NbSeTe in P6_3mc, no. 186, isolated sheet, 1 layer | DFT (LDA) | density of states within about 0.2 eV of the Fermi energy: 1.052 states/eV per atom
Mg3Sn in P63/mmc, (0001) surface, 7.7 Å film | DFT-PBEsol | surface energy: 0.57 J m⁻²
VTaNbC3 (010) in Imm2, no. 44, 8.7 Å film | DFT-PBEsol | density of states within about 0.2 eV of the Fermi energy: 0.452 states/eV per atom
KNa2AsO4 (100) in I-42m, no. 121, 8.6 Å film | DFT-PBEsol | calculated energy band gap: 3.21 eV
InGaBi2 in P42/nmc, (001) surface, 14.8 Å film | rSCAN | electron work function: 4.61 eV
L12 Fe3Ge (111), 8.3 Å film | DFT-PBEsol | electron work function: 4.78 eV
Ti2SnSi3O12 in P1, no. 1 | SevenNet-0+D3(BJ) (machine-learned potential) | volume per atom: 15.4 A^3/atom
Ta2NbC3 (10-10) in P-3m1, no. 164, 11.0 Å film | DFT-PBE | density of states within about 0.2 eV of the Fermi energy: 0.415 states/eV per atom
TaWO4 (010) in Cmmm, no. 65, 10.6 Å film | DFT-PBE | surface energy: 1.37 J m⁻²
K4Mg4SbAs3 in I4mm, no. 107 | DFT-PBEsol | theoretical density: 2.996 g cm⁻³ | mean distance to the closest neighbouring atom: 2.979 Å | a: 6.497 Å | lattice parameter c: 15.76 Å | average distance d_avg from As to the 4 nearest atoms: 2.724 Å | average distance d_avg from Sb to the 4 nearest atoms: 2.884 Å
delafossite copper scandium oxide in R-3m, no. 166, neutral point defect Vac(O), 28-atom cell, from the pure elements | SevenNet-0 (machine-learned potential) | formation energy E_f: 4.97 eV
SnSeTe (11-20) in P3m1, no. 156, 8.3 Å film | DFT-PBEsol | mean distance to the closest neighbouring atom: 2.689 Å | z_max − z_min of the slab's atomic positions: 7.105 Å | separation of the closest pair of atoms: 2.596 Å
BaTeO4 (barium tellurate) in I4_1/a, no. 88 | DFT-PBEsol | B0: 62 GPa
SbGa2AlP4 in C2, no. 5 | DFT-PBEsol | density of states within about 0.4 eV of the Fermi energy: 0.179 states/eV per atom
Zr3S4Se2 in C2/m, no. 12, isolated sheet, 1 layer | PBE+D3(BJ) | CBM depth below vacuum: 5.23 eV
SnPbSi6 in R3m, neutral Si-on-Sn antisite, 32-atom cell, from the pure elements | DFT-PBE | formation energy E_f: -0.34 eV
MgCdZn4O6 in Pmm2, no. 25, point defect Mn(Zn) (site 2 of 2), 1 in 8 | DFT-PBE | calculated HOMO-LUMO energy gap ΔEHL: 0.000 eV
monoclinic copper(II) fluoride (001) in P2_1/c, no. 14, 7.0 Å film | DFT-r2SCAN (remark: doubtful: it includes the strain energy of another functional's geometry) | surface energy: 0.78 J m⁻²
MgSiO3 in C2/m, (001) surface, 16.5 Å film | DFT-PBEsol | ionisation energy: 6.08 eV
WNiSi in Amm2, no. 38, point defect Au(Ni) (next to 6 Si), 8.33% Au | vdW-DF-cx | density of states within about 0.4 eV of the Fermi energy: 0.603 states/eV per atom
Sc2O3 (scandium oxide) in R-3c, no. 167 | DFT (LDA) | formation energy: -4.11 eV/atom; vs experiment: Sc2O3 (Ia-3): formation enthalpy = -1906.7 kJ/mol, or -3.9523 eV/atom (298 K)
GaAlSbAs in Pm, no. 6 | PBE+D3(BJ) | polycrystalline longitudinal elastic wave velocity vl: 4.777 km s⁻¹ | isotropic aggregate VS: 2.738 km s⁻¹ | Debye characteristic temperature from elastic data: 305.7 K
Pd2SiGe in Pmc21 | DFT-PBEsol | a: 3.516 Å | cell length b: 6.147 Å | lattice parameter c: 5.620 Å | theoretical density: 8.573 g cm⁻³ | mean distance to the closest neighbouring atom: 2.451 Å | separation of the closest pair of atoms: 2.417 Å
2H epsilon-gallium selenide, isolated sheet, 1 layer | MS2 | CBM depth below vacuum: 3.58 eV; vs experiment: GaSe (phase not stated): electron affinity = 3.35 eV
ZrTiCu2 in Cm, Co substituting for Cu (site 1 of 3), 1 in 12 | DFT-PBEsol | a: 6.200 Å | cell length b: 8.160 Å | lattice parameter c: 4.950 Å | ⟨dNN⟩ (dopant site, 10-fold coordination): 2.631 Å | relative change in volume per atom: -0.471 %
WMoReS6 in Cm, no. 8, isolated sheet, 1 layer | r²SCAN+D3(BJ) | density of states within about 0.2 eV of the Fermi energy: 0.437 states/eV per atom
Ga8Te2Se3S3 in P3m1, no. 156 | PBE+D3(BJ) | a: 3.791 Å | lattice parameter c: 31.70 Å
LuGa3, (111)-oriented film, about 10 Å thick, with In for the outermost Ga | PBE+D3(BJ) | electron work function: 4.08 eV
Y2ScIn2N5 in Immm, no. 71 | MACE-MPA-0 (machine-learned potential) | B0: 158 GPa
Sn3SiS8 in C2 | PET-OMat-S (machine-learned potential) | formation energy: -0.37 eV/atom
Ga2NAs (11-20) in P3m1, no. 156, 5.4 Å film | DFT-r2SCAN | ionisation energy: 5.25 eV
ordered Ge0.5Si0.5O2 (001) in P2_1/c, no. 14, 7.0 Å film | PBE+D3(BJ) (remark: doubtful: it includes the strain energy of another functional's geometry) | surface energy: 2.18 J m⁻²